DFT results

ordered In0.5Al0.5P [P3m1, no. 156], P3m1 order with 33% unlike pairs by MS2 -> volume 23.0 Å³/atom